First-principles data

compound & space group & system & functional & remark & result & experiment \\
\hline
Na & Im-3m & at 4 GPa & WC & - & mean density of states in a window of roughly ±0.2 eV centred on E$_F$ 0.395 states/eV per atom; average Fermi velocity 11.35 10⁵ m/s; orientationally averaged unscreened plasma frequency 6.803 eV; orientation-averaged ρλ product 11.67 10⁻¹⁶ Ω m² & Na (bcc, Im-3m) at ambient pressure: plasma energy = 5.71 eV (optical) \\
L12 Ni3Ge & Pm-3m & at 2 GPa & PBEsol & doubtful & mean density of states in a window of roughly ±0.2 eV centred on E$_F$ 0.470 states/eV per atom & - \\